Computed values

In2S3 in Cm, sheet, 3 layers; rVV10 (remark: doubtful); mean electron effective mass 0.40 electron masses
Al2TeSe in P3m1; HSE06+D3(BJ); calculated widest gap near the Fermi level 1.676 eV; calculated gap between filled and empty levels 1.676 eV